Simulation summary

formula, space group, system, experiment, theory, result
intermetallic Mn2Be3Ga, "R-3m, No. 166", -, -, DFT-r2SCAN, maximum on-site magnetic moment 3.33 Bohr magnetons; saturation magnetization 0.00 T; absolute value of the spin polarization at E_F 0.0 %; FM stabilisation energy against the most favourable competing order -91 meV per magnetic atom
magnesium aluminum oxide spinel, "Fd-3m, No. 227", -, -, DFT-HSE06, calculated band gap 7.2 eV
cadmium tin diphosphide chalcopyrite, -, -, "density 4.86 g/cm³ (chalcopyrite, from lattice constants)", r²SCAN+rVV10, ρ_calc 4.82 g/cm3; formation energy with respect to competing phases -31 meV/atom; cohesive energy per atom 3.14 eV/atom
rubidium vanadium chloride (Rb2VCl4), "Cmcm, No. 63", -, -, r²SCAN+rVV10, volume per atom 28 Å3/atom
zinc indium chromium oxide (Zn2InCr3O8), "C2, No. 5", -, -, DFT-r2SCAN, maximum on-site magnetic moment 2.43 Bohr magnetons; saturation magnetization 0.00 T; FM stabilisation energy against the most favourable competing order -22 meV per magnetic atom
PTeO3F3, "Cc, No. 9", -, -, DFT-r2SCAN, volume per atom 15 Å3/atom
intermetallic Co7Al, "Fm-3m, No. 225", -, -, DFT-r2SCAN, net magnetization 1.5 μB/atom
KAg2BS3, "Cmc21, No. 36", -, -, r²SCAN+rVV10, volume per atom 20 Å3/atom
Ba2InBSe5, "Pm, No. 6", -, -, DFT-r2SCAN, ρ_calc 4.84 g/cm3; cohesive energy per atom 4.17 eV/atom
cesium lead tantalum oxide (CsPbTaO5), "C2/m, No. 12", -, -, DFT-r2SCAN, net magnetization 0.0 μB/atom
rubidium arsenide (RbAs), "P212121, No. 19", -, -, HSEsol, calculated band gap 1.2 eV
intermetallic Pd5Tl2Bi, "P4/mmm, No. 123", -, -, DFT-r2SCAN, net magnetization 0.0 μB/atom
rubidium lithium titanium sulfide (RbLi3TiS4), "R3m, No. 160", -, -, r²SCANh, calculated band gap 3.9 eV
intermetallic Gd6Cu2Al, "Immm, No. 71", -, -, DFT-r2SCAN, net magnetization 0.0 μB/atom
Nb2OsSb7, I4/mmm, -, -, DFT-r2SCAN, volume per atom 23 Å3/atom
Yb2CH2, "P-3m1, No. 164", -, -, the free ion's multiplets, "μ_eff (free f ion, 300 K) 4.5 Bohr magnetons"
AgICl4, C2/c, -, -, DFT-PBE, E_form -0.3 eV/atom
rubidium sodium manganese nitride (RbNaMn2N4), "R3, No. 146", -, -, DFT-r2SCAN, ρ_calc 3.86 g/cm3; formation energy with respect to competing phases 130 meV/atom; cohesive energy per atom 3.69 eV/atom; DOS at the Fermi level 0.32 per eV per atom
α-manganese(II) selenide, "Fm-3m, No. 225", transition: Néel, Néel temperature 143 K (electrical resistance anomaly), "PBE linear response, Monte Carlo", linear-response Néel temperature T_N 172 K
Tl2TeBr6, "Fm-3m, No. 225", -, -, r²SCAN+rVV10, E_form -0.7 eV/atom
Al2Si4O11, "C2/m, No. 12", -, -, DFT-PBE, ρ_calc 2.25 g/cm3; formation energy with respect to competing phases 28 meV/atom; cohesive energy per atom 6.32 eV/atom
copper rhenium nitride (CuReN2), "P63/mmc, No. 194", -, -, DFT-r2SCAN, maximum zone-center phonon frequency without the nonanalytic correction 898 cm⁻¹
Mg3Fe2O4(OH)4, "P-3m1, No. 164", -, -, r²SCAN+rVV10, E_form -1.9 eV/atom
intermetallic CaZnSn, "P63mc, No. 186", -, -, DFT-r2SCAN, ρ_calc 5.26 g/cm3; formation energy with respect to competing phases -58 meV/atom; cohesive energy per atom 2.86 eV/atom; DOS at the Fermi level 0.09 per eV per atom